First-principles data

Calculations on V at the Σ7 (21-30)[0001] symmetric tilt grain boundary in hcp Ru (one solute atom per 0.61 nm²) with DFT-r2SCAN (remark: not checked against measurements; the host has moments that may be an artifact) yield a segregation energy to the free surface, referenced to a substitutional solute in bulk Ru, most favourable site on either fracture surface (negative favours segregation) of -0.42 eV.